First-principles data

## ScMg6Ag (P4/mmm)
r2SCAN results
absorption of a small sphere in water (400 to 700 nm): 14 μm²/μm³
absorption of a small sphere in water (700 to 1350 nm): 3.4 μm²/μm³

## Y2NiCu (P21/m)
r2SCAN results
absorption of a small sphere in water (400 to 700 nm): 21 μm²/μm³
absorption of a small sphere in water (700 to 1350 nm): 6.1 μm²/μm³

## HfPtZn11 (C2/m)
r2SCAN results
absorption of a small sphere in water (400 to 700 nm): 13 μm²/μm³
absorption of a small sphere in water (700 to 1350 nm): 4.3 μm²/μm³

## CoSnS (Pmn21)
r2SCAN results
absorption of a small sphere in water (400 to 700 nm): 12 μm²/μm³
absorption of a small sphere in water (700 to 1350 nm): 3.8 μm²/μm³

## La5Sn3O (P63/mcm)
r2SCAN results
absorption of a small sphere in water (400 to 700 nm): 16 μm²/μm³
absorption of a small sphere in water (700 to 1350 nm): 6.3 μm²/μm³

## Mg2Au8Zn (Immm)
r2SCAN results
absorption of a small sphere in water (400 to 700 nm): 22 μm²/μm³
absorption of a small sphere in water (700 to 1350 nm): 1.9 μm²/μm³

## Mg5PtIn (P4/mmm)
r2SCAN results
absorption of a small sphere in water (400 to 700 nm): 14 μm²/μm³
absorption of a small sphere in water (700 to 1350 nm): 3.9 μm²/μm³

## CaSn2 (Cmmm)
r2SCAN results
absorption of a small sphere in water (400 to 700 nm): 13 μm²/μm³
absorption of a small sphere in water (700 to 1350 nm): 3.0 μm²/μm³

## Sc3Pt2In3 (P-62m)
r2SCAN results
absorption of a small sphere in water (400 to 700 nm): 18 μm²/μm³
absorption of a small sphere in water (700 to 1350 nm): 3.8 μm²/μm³

## SrAu5Sn2 (Immm)
r2SCAN results
absorption of a small sphere in water (400 to 700 nm): 22 μm²/μm³
absorption of a small sphere in water (700 to 1350 nm): 5.3 μm²/μm³

## AmZnSbO (P4/nmm)
r2SCAN results
absorption of a small sphere in water (400 to 700 nm): 7.2 μm²/μm³
absorption of a small sphere in water (700 to 1350 nm): 11 μm²/μm³

## Zr6FeZn2 (P-62m)
r2SCAN results
absorption of a small sphere in water (400 to 700 nm): 14 μm²/μm³
absorption of a small sphere in water (700 to 1350 nm): 5.3 μm²/μm³

## Ca3Cu2Sn3 (C2/m)
r2SCAN results
absorption of a small sphere in water (400 to 700 nm): 22 μm²/μm³
absorption of a small sphere in water (700 to 1350 nm): 5.5 μm²/μm³

## Pd3GaAs (Pmc21)
r2SCAN results
absorption of a small sphere in water (400 to 700 nm): 18 μm²/μm³
absorption of a small sphere in water (700 to 1350 nm): 5.0 μm²/μm³

## C49 TiSi2 (Cmcm)
r2SCAN results
absorption of a small sphere in water (400 to 700 nm): 9.5 μm²/μm³
absorption of a small sphere in water (700 to 1350 nm): 3.6 μm²/μm³

## Y4Mg3Cu2 (C2/m)
r2SCAN results
absorption of a small sphere in water (400 to 700 nm): 22 μm²/μm³
absorption of a small sphere in water (700 to 1350 nm): 5.7 μm²/μm³

## SrYGa4 (I-4m2)
r2SCAN results
absorption of a small sphere in water (400 to 700 nm): 16 μm²/μm³
absorption of a small sphere in water (700 to 1350 nm): 8.2 μm²/μm³

## MgRhPdZn (F-43m)
r2SCAN results
absorption of a small sphere in water (400 to 700 nm): 19 μm²/μm³
absorption of a small sphere in water (700 to 1350 nm): 6.1 μm²/μm³

## LaCo3Zn2 (P6/mmm)
r2SCAN results
absorption of a small sphere in water (400 to 700 nm): 17 μm²/μm³
absorption of a small sphere in water (700 to 1350 nm): 5.7 μm²/μm³

## YMgAu2 (Fm-3m)
r2SCAN results
absorption of a small sphere in water (400 to 700 nm): 35 μm²/μm³
absorption of a small sphere in water (700 to 1350 nm): 2.6 μm²/μm³

## Pd2SnSb (Pmma)
r2SCAN results
absorption of a small sphere in water (400 to 700 nm): 21 μm²/μm³
absorption of a small sphere in water (700 to 1350 nm): 4.6 μm²/μm³

## LaYCu4 (Immm)
r2SCAN results
absorption of a small sphere in water (400 to 700 nm): 27 μm²/μm³
absorption of a small sphere in water (700 to 1350 nm): 3.3 μm²/μm³

## Ag3S2 (Fdd2)
r2SCAN results
absorption of a small sphere in water (400 to 700 nm): 14 μm²/μm³
absorption of a small sphere in water (700 to 1350 nm): 11 μm²/μm³

## Th3BSe2 (C2/m)
r2SCAN+rVV10 results
absorption of a small sphere in water (400 to 700 nm): 20 μm²/μm³
absorption of a small sphere in water (700 to 1350 nm): 12 μm²/μm³

## Mn2FeSi (Pmmm)
r2SCAN results
absorption of a small sphere in water (400 to 700 nm): 13 μm²/μm³
absorption of a small sphere in water (700 to 1350 nm): 3.8 μm²/μm³

## Sr3MgO (Pm-3m)
r2SCAN+rVV10 results
absorption of a small sphere in water (400 to 700 nm): 30 μm²/μm³
absorption of a small sphere in water (700 to 1350 nm): 16 μm²/μm³

## HfZrCoIr (F-43m)
r2SCAN results
absorption of a small sphere in water (400 to 700 nm): 12 μm²/μm³
absorption of a small sphere in water (700 to 1350 nm): 7.0 μm²/μm³

## Ba2Pt4In3Sb (P-4m2)
r2SCAN results
absorption of a small sphere in water (400 to 700 nm): 27 μm²/μm³
absorption of a small sphere in water (700 to 1350 nm): 4.6 μm²/μm³

## SrPt2AlSn (P21/m)
r2SCAN results
absorption of a small sphere in water (400 to 700 nm): 29 μm²/μm³
absorption of a small sphere in water (700 to 1350 nm): 5.4 μm²/μm³

## Y6Pd2Ag (Immm)
r2SCAN results
absorption of a small sphere in water (400 to 700 nm): 24 μm²/μm³
absorption of a small sphere in water (700 to 1350 nm): 5.3 μm²/μm³

## YbGa2Al2 (I4/mmm)
r2SCAN results
absorption of a small sphere in water (400 to 700 nm): 11 μm²/μm³
absorption of a small sphere in water (700 to 1350 nm): 5.6 μm²/μm³

## Ba2SrB18 (P4/mmm)
r2SCAN results
absorption of a small sphere in water (400 to 700 nm): 4.9 μm²/μm³
absorption of a small sphere in water (700 to 1350 nm): 0.08 μm²/μm³